Simulation summary

| Compound | Space group | System | Method | Remark | Emission linewidth at 0 K for electron capture by the 0 charge state [eV] |
|---|---|---|---|---|---|
| 4H-SiC | P63mc | Al on Si's site next to Al on Si's site, on the quasi-cubic site of Si and the quasi-cubic site of Si, net spin 2 μB at charge 0 and 1 μB at charge -1, in a metastable form at charge -1 | DD-r2SCAN | the spin is unsure; such values missed their lab check | 0.28 |